Calculated properties

polar o-HfO2 co-doped on the cation sublattice with Si (6.25%) and Sn (6.25%), fully relaxed, single Hf28Si2Sn2O64 SQS by r2SCAN+rVV10 (remark: the polar phase is strongly distorted) -> mean BEC of Si 4.25 e, mean BEC of Hf 5.17 e, mean BEC of Sn 4.42 e, mean BEC of O -2.53 e